- Ti2Ni4GaAl (P4/mmm, No. 123): r²SCAN average Bader volume per Ti atom 9.4 Å^3, average Bader volume per Ni atom 15.1 Å^3, average Bader volume per Ga atom 13.4 Å^3, average Bader volume per Al atom 6.9 Å^3
- CaAgO2 (Pmma): r²SCAN average Bader volume per Ag atom 15.8 Å^3, average Bader volume per Ca atom 11.4 Å^3, average Bader volume per O atom 13.0 Å^3
- BaRh2Sn2 (P21/c, No. 14): r²SCAN average Bader volume per Ba atom 28.4 Å^3, average Bader volume per Rh atom 24.0 Å^3, average Bader volume per Sn atom 25.7 Å^3
- NiCoVS4 (Imma, No. 74): r²SCAN average Bader volume per Ni atom 12.3 Å^3, average Bader volume per Co atom 9.4 Å^3, average Bader volume per V atom 9.0 Å^3, average Bader volume per S atom 19.4 Å^3
- K4Cr3Cl10 (I4/mmm, No. 139): r2SCAN+U+rVV10 average Bader volume per K atom 21.8 Å^3, average Bader volume per Cr atom 10.7 Å^3, average Bader volume per Cl atom 30.0 Å^3
- Rb2PoI6 (I4/m, No. 87): r2SCAN+rVV10 average Bader volume per Rb atom 31.8 Å^3, average Bader volume per Po atom 24.0 Å^3, average Bader volume per I atom 51.0 Å^3
- LaCuIn5 (P4/mmm): r²SCAN average Bader volume per La atom 23.1 Å^3, average Bader volume per Cu atom 16.8 Å^3, average Bader volume per In atom 26.3 Å^3
- CoNi4Pd3 (I4/mmm): r²SCAN average Bader volume per Co atom 10.9 Å^3, average Bader volume per Ni atom 10.9 Å^3, average Bader volume per Pd atom 14.9 Å^3
- RbPbInTe3 (Cmcm): r2SCAN+rVV10 average Bader volume per Rb atom 30.1 Å^3, average Bader volume per Pb atom 26.7 Å^3, average Bader volume per In atom 23.3 Å^3, average Bader volume per Te atom 48.3 Å^3
- Y2RuAuC (P4/mmm, No. 123): r²SCAN average Bader volume per Y atom 14.9 Å^3, average Bader volume per Ru atom 22.1 Å^3, average Bader volume per Au atom 31.0 Å^3, average Bader volume per C atom 12.7 Å^3
- RbSrBiCl6 (P-31c, No. 163): r2SCAN+rVV10 average Bader volume per Rb atom 29.1 Å^3, average Bader volume per Sr atom 19.1 Å^3, average Bader volume per Bi atom 20.3 Å^3, average Bader volume per Cl atom 37.8 Å^3
- Hf2CuZn16 (R3m, No. 160): r²SCAN average Bader volume per Hf atom 16.6 Å^3, average Bader volume per Cu atom 14.2 Å^3, average Bader volume per Zn atom 14.2 Å^3
- BaAs2S4 (P1, No. 1): r2SCAN+rVV10 average Bader volume per Ba atom 28.1 Å^3, average Bader volume per As atom 21.1 Å^3, average Bader volume per S atom 29.6 Å^3
- Y2RhIrGa2 (Pmc21, No. 26): r²SCAN average Bader volume per Y atom 15.3 Å^3, average Bader volume per Rh atom 23.6 Å^3, average Bader volume per Ir atom 26.4 Å^3, average Bader volume per Ga atom 16.7 Å^3
- UOBr2 (Cm, No. 8): r2SCAN+rVV10 average Bader volume per U atom 17.7 Å^3, average Bader volume per O atom 11.3 Å^3, average Bader volume per Br atom 32.9 Å^3
- Cs6H5F (C2/m, No. 12): r2SCAN+rVV10 average Bader volume per Cs atom 40.9 Å^3, average Bader volume per H atom 19.2 Å^3, average Bader volume per F atom 18.4 Å^3
- C16H18S2 (P-1, No. 2): r2SCAN+rVV10 average Bader volume per C atom 10.4 Å^3, average Bader volume per H atom 6.4 Å^3, average Bader volume per S atom 25.4 Å^3
- Sc3PdC (Imma): r²SCAN average Bader volume per Sc atom 11.6 Å^3, average Bader volume per Pd atom 35.2 Å^3, average Bader volume per C atom 18.0 Å^3
- Rh5Zn4Ga (P4/mmm): r²SCAN average Bader volume per Rh atom 16.2 Å^3, average Bader volume per Zn atom 10.5 Å^3, average Bader volume per Ga atom 10.5 Å^3
- CoRh6Pt2 (C2/m): r²SCAN average Bader volume per Co atom 9.9 Å^3, average Bader volume per Rh atom 13.8 Å^3, average Bader volume per Pt atom 16.1 Å^3
- Hf6CoZn5 (Immm): r²SCAN average Bader volume per Hf atom 16.2 Å^3, average Bader volume per Co atom 18.6 Å^3, average Bader volume per Zn atom 18.6 Å^3
- La2Y3ScTe6 (C2/m, No. 12): r2SCAN+rVV10 average Bader volume per La atom 24.2 Å^3, average Bader volume per Y atom 17.4 Å^3, average Bader volume per Sc atom 13.7 Å^3, average Bader volume per Te atom 40.8 Å^3
- La3Au2Ge4 (C2/m): r²SCAN average Bader volume per La atom 22.8 Å^3, average Bader volume per Au atom 26.7 Å^3, average Bader volume per Ge atom 23.4 Å^3
- Sr2Rh4InSb3 (P-4m2, No. 115): r²SCAN average Bader volume per Sr atom 18.6 Å^3, average Bader volume per Rh atom 22.6 Å^3, average Bader volume per In atom 19.9 Å^3, average Bader volume per Sb atom 24.2 Å^3
- CaY2MgO (P4/mmm, No. 123): r²SCAN average Bader volume per Ca atom 15.4 Å^3, average Bader volume per Y atom 25.1 Å^3, average Bader volume per Mg atom 35.5 Å^3, average Bader volume per O atom 14.8 Å^3
- SrCa3Au (P21/m, No. 11): r²SCAN average Bader volume per Sr atom 33.0 Å^3, average Bader volume per Ca atom 31.8 Å^3, average Bader volume per Au atom 65.9 Å^3
- RbLiCeBr6 (P-31c, No. 163): r2SCAN+rVV10 average Bader volume per Rb atom 29.5 Å^3, average Bader volume per Li atom 3.9 Å^3, average Bader volume per Ce atom 18.8 Å^3, average Bader volume per Br atom 42.7 Å^3
- Ba3Pd2Au2Ge4 (Immm, No. 71): r²SCAN average Bader volume per Ba atom 26.3 Å^3, average Bader volume per Pd atom 21.3 Å^3, average Bader volume per Au atom 30.2 Å^3, average Bader volume per Ge atom 22.8 Å^3
- Ca2Pt4Zn3In (P-4m2, No. 115): r²SCAN average Bader volume per Ca atom 13.8 Å^3, average Bader volume per Pt atom 25.9 Å^3, average Bader volume per Zn atom 14.1 Å^3, average Bader volume per In atom 18.6 Å^3
- Na4NiSeO6 (C2, No. 5): r2SCAN+U average Bader volume per Na atom 7.6 Å^3, average Bader volume per Ni atom 9.7 Å^3, average Bader volume per Se atom 6.8 Å^3, average Bader volume per O atom 13.5 Å^3
- Rh4IrPt7 (P-3m1, No. 164): r²SCAN average Bader volume per Rh atom 13.7 Å^3, average Bader volume per Ir atom 14.6 Å^3, average Bader volume per Pt atom 15.2 Å^3
- BaAg12 (I4/mmm, No. 139): r²SCAN average Bader volume per Ba atom 25.7 Å^3, average Bader volume per Ag atom 19.4 Å^3